crystal, case, method, average indium–host bond length in the first atomic layer of the surface [Å], average bond length between In in the second atomic layer and its host neighbors [Å], mean indium–host bond length in the third atomic layer between the dimer rows [Å], "mean bond length of In to its host neighbors in the fourth layer, inter-row site [Å]", "d̄(In–host), fourth layer, under-row site [Å]", mean bond length ⟨d(In–host)⟩ for In at a site in the 6th atomic layer [Å]
clean Ge(001)-(2×1) under −3.0% biaxial strain, "neutral In atom on Ge's site, 1.20 nm² cell", r2SCAN+rVV10, 2.66, 2.66, 2.58, 2.56, 2.57, 2.54